DFT results

When one CH4 molecule in a-SiO$_2$ (normal density, bond-switching model) (at one cell's bottleneck, in a ring of 7 Si and 7 O atoms, centred 2.23 Å from the nearest atom of the undisturbed glass, closest contact H to O 1.95 Å, at the transition state) is calculated with r2SCAN+rVV10 (remark: the glass is a bond-switching model), the Bader charge of the molecule is -0.01 e, the longest bond length in the molecule is 1.086 Å, the largest displacement of an atom of the glass is 0.39 Å and the strain energy of the glass is 0.48 eV. We ran r2SCAN+rVV10 on one H2 molecule in porous carbon-doped oxide (SiCOH) with a methyl-to-silicon ratio of 2:3 (Si$_{27}$C$_{18}$O$_{45}$H$_{54}$ supercell) (at one cell's lowest site, centred 2.8 Å from the nearest atom of the undisturbed glass, closest contact H to H 2.78 Å, at rest) (remark: the glass is a bond-switching model) and found that its Bader charge of the molecule is 0.00 e, its bond length in the molecule is 0.745 Å, its largest displacement of an atom of the glass is 0.10 Å and its strain energy of the glass is 0.00 eV.